DFT results

According to r2SCAN, InTi<sub>3</sub>N<sub>2</sub> (space group P6<sub>3</sub>/mmc) has a shear modulus of 119 GPa and a Young's modulus of 293 GPa.
At the r2SCAN level, the (211) surface of Ni2TaAl (space group Fm-3m) (no spin) shows a surface energy of 2.50 J/m².
According to r2SCAN+U, W(AsO3)(AsO4) (space group C2) has a bulk modulus of 26 GPa.
At the r2SCAN+D4 level, BiCuOS (bismuth copper oxysulfide) (space group P4/nmm) shows a volume of 15.8 Å³ per atom.
According to r2SCAN, CsSc<sub>9</sub>Ir<sub>8</sub>Pt<sub>4</sub>Al<sub>5</sub>Te<sub>2</sub> (space group Pmmm) has a density of 9.87 g/cm³, an energy above competing phases of 62 meV/atom, a cohesive energy of 5.94 eV/atom and a states at Fermi level of 0.29 per eV per atom.
At the r2SCAN+rVV10 level, RbAsS6 (space group Pc) (no spin) shows a formation energy of -0.36 eV per atom.
According to r2SCAN, Bi<sub>2</sub>GeWO<sub>8</sub> (space group P-1) has a formation energy of -1.78 eV per atom.
According to r2SCAN, a (101)-oriented surface of Hf<sub>3</sub>Pt<sub>2</sub>CuInSn<sub>2</sub> (space group Imm2) has a surface energy of 1.70 J/m².
According to r2SCAN, Ca<sub>2</sub>Mg<sub>2</sub>ZrSi<sub>3</sub>O<sub>12</sub> (space group I4<sub>1</sub>/acd) has a shear modulus of 92 GPa and a Young's modulus of 233 GPa.
At the r2SCAN level, a (001)-oriented surface of W<sub>3</sub>Ge (space group P4/nmm) (remark: on (001), next to Ge) shows a barrier to splitting gaseous H2O in r2SCAN of 0.65 eV, a barrier to splitting adsorbed H2O in r2SCAN of 0.80 eV, a transition-state energy for splitting H2O in r2SCAN of 0.65 eV and an energy of H2O's fragments side by side in r2SCAN of -0.31 eV.
At the r2SCAN level, SnTa<sub>2</sub>O<sub>6</sub> (space group P2<sub>1</sub>/m) shows a density of 7.05 g/cm³, an energy above competing phases of 79 meV/atom and a cohesive energy of 6.69 eV/atom.
According to r2SCANh, Ba<sub>23</sub>PbMo<sub>8</sub>O<sub>48</sub> (space group P-1) has a magnetic moment of 0.00 μB per atom.
According to r2SCAN+rVV10, CsAuTe (space group R-3) has a calculated band gap of 1.99 eV.
At the r2SCAN+rVV10 level, Hg2CdTe3 (space group Cc) shows a shear modulus of 13 GPa and a Young's modulus of 36 GPa.
At the r2SCAN level, Pt<sub>5</sub>Cd<sub>2</sub>AlSi<sub>7</sub> (space group C2/c) shows a density of 9.30 g/cm³, an energy above competing phases of 6 meV/atom, a cohesive energy of 4.99 eV/atom and a states at Fermi level of 0.27 per eV per atom.
At the r2SCAN+U+rVV10 level, Cr<sub>9</sub>Si<sub>2</sub>O<sub>15</sub>(CH<sub>3</sub>)<sub>2</sub>(BO<sub>3</sub>) (space group P3) shows a calculated band gap of 2.97 eV.